Calculated properties

| Formula | Space group | Method | Remark | Magnetic moment [μB/atom] |
|---|---|---|---|---|
| KCuIn2S4 | I-42m | DFT (PBEsol) | - | 0.00 |
| Nb10Ge7 | P-31m | DFT (r2SCAN) | - | 0.00 |
| MgIn2N2 | P63/mmc | DFT (r2SCAN) | - | 0.00 |
| Y16AuGa15O48 | P-1 | r2SCANh | - | 0.00 |
| V3O2(BO3) | P21212 | hybrid DFT (HSE06) | - | 0.00 |
| Er6Ni5Si5I | P-6m2 | DFT (r2SCAN) | 4f moments left out | 0.00 |
| ZrSiSe | P4/nmm | DFT (r2SCAN) | - | 0.00 |
| Pd9Se8 | Fm-3m | DFT (r2SCAN) | - | 0.00 |